DFT results

Ta3GaN (space group Cmcm), (130) facet by RPBE → adsorption energy of H by RPBE -0.71 eV, adsorption energy of N by RPBE -1.45 eV, adsorption energy of H less that of N by RPBE 0.74 eV
NaCo12Ni8InGaB6 (space group F-43m), (111) surface by RPBE → adsorption energy of H by RPBE -0.43 eV
Ru3Be (space group P6_3/mmc), (0001) facet, slab: large by RPBE → adsorption energy of H by RPBE -0.53 eV
TaWC (space group P4/nmm), (001) surface, slab: large by RPBE → adsorption energy of H by RPBE -0.09 eV
Ir24Ge2O3 (space group P-1), (001) facet, slab: large by RPBE → adsorption energy of H by RPBE -0.65 eV, adsorption energy of OOH by RPBE 4.19 eV, adsorption energy of H less that of OOH by RPBE -4.84 eV
In8Bi (space group I4/mmm), (301) facet by RPBE (remark: relaxed again to a c axis 7% longer than its try's) → adsorption energy of H by RPBE 0.75 eV, adsorption energy of OH by RPBE 0.38 eV, adsorption energy of H less that of OH by RPBE 0.38 eV
Sm3Co2Ge3 (space group Cmcm), (010) surface by RPBE → adsorption energy of H by RPBE -0.50 eV, adsorption energy of S by RPBE -2.30 eV, adsorption energy of H less that of S by RPBE 1.80 eV
CaAgZnAs2 (space group P3m1), (01-11) facet, slab: large by RPBE → adsorption energy of H by RPBE -0.22 eV, adsorption energy of Cl by RPBE -0.74 eV, adsorption energy of H less that of Cl by RPBE 0.52 eV
K6Bi2O (space group C2/c) by RPBE (remark: −0.82 eV on another face) → adsorption energy of H by RPBE 0.16 eV
Ir7N2 (space group P-3m1), (0001) facet by RPBE → adsorption energy of H by RPBE -0.66 eV
K2MgSnO4 (space group P2/c), (10-1) facet by RPBE (remark: relaxed again to a volume 8% larger than its try's) → adsorption energy of H by RPBE 0.03 eV
Rh4AgIn5 (space group P4/m) by RPBE → adsorption energy of H by RPBE -0.29 eV
Ti2BO (space group Cmcm), (010) facet, slab: large by RPBE → adsorption energy of H by RPBE 0.21 eV
MgPdCd2 (space group P4/mmm), (111) facet, slab: large by RPBE (remark: relaxed again to a volume 10% larger than its try's) → adsorption energy of H by RPBE 0.11 eV, adsorption energy of CO by RPBE -0.51 eV, adsorption energy of H less that of CO by RPBE 0.62 eV
Sc13NbGe7Se7 (space group R3), (3-1-24) facet by RPBE → adsorption energy of H by RPBE -0.07 eV
RhBe2Al (space group Fm-3m) by RPBE → adsorption energy of H by RPBE -0.23 eV